DFT results

A Ga atom (bonded to 6 O; 3.51 Å from the defect) at an O vacancy holding one H (charge -1; as H on metal; the missing O was bonded to 1 In, 1 Ga and 1 Zn; nearest metals Ga at 1.8 Å, Zn at 2.1 Å, In at 2.6 Å, Zn at 2.7 Å and Zn at 3.3 Å) in InGaZnO4 in the amorphous phase was studied in r2SCAN (remark: such values missed their lab check; a learned potential made the glass; it may ionize in a larger cell; metals trap two of the electrons, and in HSE06 such forms are almost never as stable as charge +1; includes a lasting rearrangement of the glass), where its ⁷¹Ga quadrupolar coupling constant C_Q equals 17.1 MHz and its EFG asymmetry parameter η equals 0.54.
Within r2SCAN, a Ga atom (bonded to 5 O; 3.37 Å from the defect) at an O vacancy holding one H (charge +1; as H on metal; the missing O was bonded to 3 Ga; nearest metals Ga at 1.7 Å, Ga at 2.5 Å, Ga at 2.6 Å, Ga at 3.6 Å and Ga at 3.6 Å) in Ga2O3 in the amorphous phase (remark: such values missed their lab check; a learned potential made the glass; includes a lasting rearrangement of the glass) is found to have a ⁷¹Ga quadrupolar coupling constant C_Q of -11.5 MHz and an EFG asymmetry parameter η of 0.64.
A Ga atom (bonded to 4 O at 1.80 to 1.88 Å) (the higher in coupling of 2 such) in amorphous 2:2:1 indium-gallium-zinc oxide (defect-free quenched configuration #6) was studied in HSE06 on r2SCAN geometries (remark: such values missed their lab check; a learned potential made the glass), where its ⁷¹Ga quadrupolar coupling constant C_Q equals 19.9 MHz.
Within HSE06 on r2SCAN geometries, a Ga atom (bonded to 4 O at 1.81 to 1.91 Å) (the lower in coupling of 2 such) in amorphous 1:3:2 indium-gallium-zinc oxide (defect-free quenched configuration #5) (remark: such values missed their lab check; a learned potential made the glass) is found to have a ⁷¹Ga quadrupolar coupling constant C_Q of -21.7 MHz.
Within LAK on r2SCAN geometries, a Ga atom (bonded to 4 O at 1.81 to 1.88 Å) (the lower in coupling of 2 such) in amorphous 3:2:1 indium-gallium-zinc oxide (defect-free quenched configuration #2) (remark: such values missed their lab check; a learned potential made the glass) is found to have a ⁷¹Ga quadrupolar coupling constant C_Q of 11.8 MHz.
Within LAK on r2SCAN geometries, a Ga atom (bonded to 4 O; 3.78 Å from the defect) (the lower in coupling of 2 such) at an O vacancy (charge 0; the missing O was bonded to 3 Ga; nearest metals Ga at 1.4 Å, Ga at 1.6 Å, Ga at 2.3 Å, Zn at 3.2 Å and Ga at 3.3 Å) in amorphous GaZnO_x (Ga/Zn = 2/1) (remark: such values missed their lab check; a learned potential made the glass) is found to have a ⁷¹Ga quadrupolar coupling constant C_Q of 19.1 MHz.